DFT results

Formula & Symmetry & Theory & Clamped-ion permittivity ε$_∞$ computed with the r2SCAN functional \\
\hline
MgTiSb2O8 & Immm & r²SCAN & 4.43 \\
tetragonal HgCdBe$_2$Te$_4$ & I$\bar{4}$2m & r²SCAN & 8.30 \\
cubic YHF$_2$ & Fm$\bar{3}$m & r²SCAN & 4.14 \\
CdBeSe2 & I-42d & r²SCAN & 6.15 \\
rhombohedral TlInF$_6$ & R$\bar{3}$ & r²SCAN & 2.50 \\
PbHfO3 & R3c & r²SCAN & 5.42 \\
orthorhombic ZnGaAlO$_4$ & Imma & r²SCAN & 3.53 \\
tetragonal Be$_2$SeS & I$\bar{4}$2d & r²SCAN & 5.28 \\